HSE06 on r2SCAN geometries predicts that an O atom (bonded to 1 In, 1 Ga and 1 Zn; 3.13 Å from the defect) at interstitial H (charge -1; as H on metal; nearest metals In at 1.9 Å, In at 2.0 Å, Zn at 3.3 Å, Zn at 3.3 Å and Ga at 3.3 Å) in amorphous-phase InGaZnO4 (remark: such values missed their lab check; a learned potential made the glass; usually not the lowest form at this charge) has an electric quadrupole coupling constant C_Q of the O-17 nucleus of 6.20 MHz.